compound; symmetry; system; theory; remark; result
SnS2; P-3m1; 1T polytype, in tension along [2-1-10], other stresses relaxed; r2SCAN+rVV10; past the first instability in r2SCAN+rVV10; "gap between the layers (at 32.5% tensile strain) 2.516 Å; gap between the layers (at 35% tensile strain) 2.458 Å"
HfS2; P-3m1, #164; 1T polytype, in shear on (0001) along [2-1-10], other stresses relaxed; r2SCAN+rVV10; the indices depend on the axes' setting, which may be turned 180° about c from the usual one; "gap between the layers (at 0% shear strain) 3.000 Å; gap between the layers (at 1.4% shear strain) 3.001 Å; gap between the layers (at 3.5% shear strain) 3.015 Å; gap between the layers (at 5.2% shear strain) 3.031 Å; gap between the layers (at 6.1% shear strain) 3.041 Å; gap between the layers (at 7% shear strain) 3.052 Å"